First-principles data

Formula & Space group & Case & Method & Remark & Result & observed \\
\hline
Pt$_4$PdCu$_4$ & I4/mmm & - & EAM (force field) & - & frequency of the lowest Γ-point optical mode (negative values denote imaginary frequencies) 73.89 cm⁻¹ & - \\
CaCo$_2$Sn$_2$(100) surface & I4/mmm & 4.2 Å slab & MS1 & - & theoretical E$_g$ 0.00 eV & - \\
Yb3Pd4 & R-3 & neutral Pd vacancy (site 1 of 3), 28-atom cell, Pd-rich & r²SCAN+D3(BJ)-ATM & - & ΔE$_f$ 1.29 eV & - \\
Ti$_3$Ru$_2$Cu & P4/mmm & - & PET-OMAD-S (machine-learned potential) & - & formation energy from the elements -0.49 eV/atom & - \\
CaIn$_2$Ge$_2$ & P-3m1 & $\mathrm{Na_{Ca}}$, 1 of 6 replaced & r²SCAN & - & cell length a 4.431 Å; lattice parameter c 7.386 Å; mean dopant-site bond length (CN = 6) 3.126 Å; ΔV$_{atom}$/V$_{atom}$ 0.209 % & - \\
4H-Ag(10-11) surface & - & 11.4 Å slab & rVV10 & doubtful: it includes the strain energy of another functional's geometry & surface energy 1.08 J/m^2 & Ag (Fm-3m): mean surface energy 1.14 J/m² (crystal-vapor) \\
CoPt5Ni6 & Immm & - & PET-OMat-S (machine-learned potential) & - & cell volume per atom 13.0 Å³ per atom & - \\
Bi4V2O11 & P-1 & neutral O interstitial, 34-atom cell & HSE06 & - & theoretical width of the largest electronic gap close to E$_F$ 3.424 eV; theoretical E$_{gap}$ (HOMO-LUMO) 3.424 eV & - \\